First-principles data

With r2SCAN, we obtain for DyAuPb (F-43m) an electronic density of states near the Fermi level (within about 0.2 eV) of 2.636 states/eV per atom, a mean Fermi velocity ⟨v_F⟩ of 0.561 10⁵ m/s, a spin polarization near the Fermi level of -92.79 % and a maximum spin magnetic moment on a single atom of 4.660 Bohr magnetons. With PBEsol, we obtain for ScNi2Ga7 (I4/mmm) (on the lattice of ScPt2Ga7) an electronic density of states near the Fermi level (within about 0.2 eV) of 0.310 states/eV per atom.